Calculated properties

* Ta2V in I4/mmm: r2SCAN volume 16.5 Å³ per atom
* V4Mo3Ru2 in P-3m1, at 8 GPa: SOGGA volume 13.3 Å³ per atom
* Ti4FeRh in P4/mmm, -1% uniaxial strain along [110]: r2SCAN volume 14.6 Å³ per atom
* Pt3PdCo4 in P4mm: PET-OMat-S (machine-learned potential) volume 13.4 Å³ per atom
* MgZn5S3Te3 in P3m1, -0.75% uniaxial strain along [11-20]: PBEsol volume 24.0 Å³ per atom
* Ge2SnSSe5 in Cm: SCAN+rVV10 volume 23.8 Å³ per atom
* Cu2GePbP4 in I-4: PBEsol volume 20.1 Å³ per atom
* Sc5AlGaN7 in R3m, -0.5% equibiaxial strain in (0001): r2SCAN volume 10.6 Å³ per atom
* MoC in P63/mmc: PET-OMat-S (machine-learned potential) volume 10.5 Å³ per atom
* In5GaP4Sb2 in Pmm2: r2SCAN volume 27.6 Å³ per atom
* Ta3Ni4 in I4/mmm: MACE-MPA-0 (machine-learned potential) volume 14.0 Å³ per atom
* Ta4Ru5Al in P4/mmm: BEEF-vdW volume 15.6 Å³ per atom